Simulation summary

Calculations on LuNi4Au (F-43m) with r2SCAN with spin–orbit coupling yield a spin magnetisation of 0.19 T.
With r2SCAN, we obtain for AgIn12Ga6 (R-3) a plasma frequency of 4.94 eV, a rms Fermi velocity of 7.59 ×10⁵ m/s, a resistivity times mean free path of 16.4 ×10⁻¹⁶ Ω m², a lowest plasma frequency of 4.80 eV, a highest plasma frequency of 5.20 eV and a resistivity times mean free path along best axis of 14.9 ×10⁻¹⁶ Ω m².
With r2SCAN, we obtain for Ni3ZnSi5 (C2/c) a wavelength (dip in reflectance) of 640 nm and a reflectance (dip in reflectance) of 32 %.
With GW (G0W0@r2SCAN), we obtain for ZrW2O8 (P-3m1) a calculated least direct gap of 5.86 eV, a quasiparticle weight at valence top of 0.75, a quasiparticle weight at conduction bottom of 0.81, a calculated band gap with spin-orbit coupling of 5.72 eV and a calculated least direct gap with spin-orbit coupling of 5.72 eV. In experiments on ZrW2O8 (P213), the band gap is 4.0 eV (powder).
With r2SCAN shifted to the HSE06 gap, we obtain for NaLi2Sb (Fm-3m) a direct absorption at 589 nm of 0.00 per μm and an efficiency of an ideal solar cell 0.5 μm thick by direct absorption of 5.5 %.
Calculations on C10H10N2O8S2Zn (P-1) with r2SCAN+rVV10 yield a mean Bader basin volume (N) of 12.8 Å³, a mean Bader basin volume (H) of 4.6 Å³, a mean Bader basin volume (Zn) of 10.7 Å³, a mean Bader basin volume (C) of 10.2 Å³, a mean Bader basin volume (O) of 16.4 Å³ and a mean Bader basin volume (S) of 3.6 Å³.
With r2SCAN+rVV10, we obtain for Ba2InN (Cmcm) an electrons per atom (filled shells, N 2p) of 4.7 and a band centre from the Fermi level (filled shells, N 2p) of -1.16 eV.
Calculations on Rb3La2NdS6 (C2/m) with r2SCAN+rVV10 yield a volume of 30 Å³/atom.
With r2SCAN, we obtain for La8Rh5Ir (I-4) a states at the Fermi level per eV per atom of its element (La 5d) of 0.75, a states at the Fermi level per eV per atom of its element (La 4f) of 0.074, a states at the Fermi level per eV per atom of its element (Rh 4d) of 0.20 and a states at the Fermi level per eV per atom of its element (Ir 5d) of 0.21.
Calculations on C17H18N2O (P21) with r2SCAN+rVV10 yield a mean Bader charge (C) of 0.10 e, a mean Bader charge (H) of 0.07 e, a mean Bader charge (O) of -1.26 e and a mean Bader charge (N) of -0.80 e.
Calculations on Hf2TiAg (P4/mmm) with r2SCAN yield a volume of 20 Å³/atom.
Calculations on TiV4W2 (P1) with r2SCAN yield a nearest neighbours (V–W) of 2.62 Å, a nearest neighbours (Ti–V) of 2.63 Å and a nearest neighbours (V–V) of 2.63 Å.